With r2SCAN+rVV10, we obtain for an O atom (in C2H3O2; bonded to C; accepting an H bond from O) of reacted acetic acid (split into C2H3O2 (on Hf) and H (on O)) on HfO₂ (amorphous, bare surface) (adsorbed at an areal density of 0.84/nm²) (remark: one small patch, and a learned potential made the glass; other products may be lower) a bond length O-C of 1.22 Å, a hydrogen-bond length from H to its acceptor (accepted from O) of 1.63 Å and a height above the adsorbate-free surface's top heavy atom of 1.5 Å.
With r2SCAN+rVV10, we obtain for an O atom (in C12H10Co2O6; bonded to C; one of 4 alike) of reacted dicobalt hexacarbonyl tert-butylacetylene (rearranged) on bare Al(111) slab (adsorbed at an areal density of 0.91/nm²) (remark: other products may be lower) a bond length O-C of 1.15 Å and a height above the adsorbate-free surface's top heavy atom of 3.8 Å.
With r2SCAN+rVV10, we obtain for an O atom (in CHO2; bonded to C, and to Ga of the surface; one of 2 alike) of reacted HCOOH (split into CHO2 (on Ga) and H (on N)) on bare GaN(101̄0) surface (adsorbed at an areal density of 1.01/nm²) (remark: other products may be lower) a bond length O-C of 1.25 Å, a bond length O-Ga (to the surface) of 1.97 Å and a height above the adsorbate-free surface's top heavy atom of 1.8 Å.